DFT results

the V-Mn-Al compound VMnAl (space group P4/nmm) was studied in r2SCAN, where its d_NN(V–Mn) equals 2.56 Å and its d_NN(Mn–Al) equals 2.62 Å.
Within r²SCAN+rVV10, cesium potassium yttrium bromide (Cs2KYBr6) (space group P21/c) is found to have a d_NN(Y–Br) of 2.78 Å, a d_NN(K–Br) of 3.14 Å and a d_NN(Cs–Br) of 3.60 Å.
C6H10N4O4 (space group P-1) was studied in r²SCAN+rVV10, where its d_NN(H–O) equals 0.97 Å, its d_NN(H–N) equals 1.01 Å, its d_NN(C–H) equals 1.08 Å, its d_NN(C–O) equals 1.22 Å, its d_NN(O–N) equals 1.27 Å and its d_NN(C–N) equals 1.30 Å.
Within r2SCAN, magnesium zinc tungsten oxide (MgZn2WO6) (space group R3) is found to have a d_NN(W–O) of 1.86 Å, a d_NN(Zn–O) of 1.91 Å and a d_NN(Mg–O) of 2.04 Å.